1. ordered Cs2MgSn0.5Si0.5 (Amm2, orthorhombic): SCAN hole effective mass (harmonic mean over directions) 0.923 mₑ